First-principles data

Compound & Case & Method & Remark & lg r at 25 °C (reaction frequency r per bond in s⁻¹, gas uptake equilibrated at 1 bar) \\
\hline
amorphous Si2N2O & reaction Si-O + CH3OH → Si-OCH3 + H-O of one molecule with one Si-O bond, at one 1.64 Å bond picked as typical, with the attacked Si bonded to 1 O and 3 N, and the leaving O to 2 Si at an angle of 128° to the bond & transition-state theory on r2SCAN+rVV10 & not checked against measurements; a learned potential made the glass; other bonds change too; may be several orders of magnitude too high; the attacked bond doesn't fully break; no tunnelling or back reaction & -54.1 \\